Computed values

Formula  Space group  System  experiment  Method  Polycrystalline longitudinal sound velocity [km s⁻¹]  Polycrystalline shear wave velocity [km s⁻¹]  θD^el [K]
B2AlAs3  Imm2  -  -  DFT (PBEsol)  6.771  4.082  528.9
zinc-blende CdSe  F-43m  -  CdSe (P63mc): longitudinal speed of sound 3.86 km/s (single crystal, 300 K, piezoelectrically active mode), transverse speed of sound 1.54 km/s (single crystal, 300 K, piezoelectrically active shear mode), Debye temperature 181 K  PET-OMAD-S (machine-learned potential)  3.543  1.615  178.2
VPtSi  F-43m  -  -  PET-OMat-S (machine-learned potential)  4.800  1.889  250.5
KMo₂S₆  #227  -  -  MACE-MPA-0 (machine-learned potential)  3.885  2.159  243.8
L12 AuAg3  Pm-3m  -  -  PET-OMat-S (machine-learned potential)  3.246  1.390  179.1
scandium(III) nitride  #225  on the lattice of TiN  unstrained ScN (Fm-3m): Debye temperature 721 K  PET-OMat-S (machine-learned potential)  11.73  6.780  1053
In₃Li  #221  -  -  DFT (PBEsol)  3.001  1.429  169.6
half-Heusler BiDyPt  -  -  -  PET-OMat-S (machine-learned potential)  3.437  1.902  214.3